First-principles data

Crystal	Symmetry	System	Theory	Calculated E_gap [eV]	experiment
Ce-Au-Sn compound CeAu2Sn2	I4/mmm	-	HSE	0.0	-
chalcopyrite AlCuTe2	-	-	PBEsol+D3	1.0	band gap = 2.06 eV (chalcopyrite, 300 K)
ordered MgSe0.5S0.5	P-4m2	-	DD-r2SCANH	4.7	-
tin zinc cadmium telluride (Sn2ZnCdTe4)	P3m1	(0001) biaxial strain, ε = +2%	DFT-LDA	0.2	-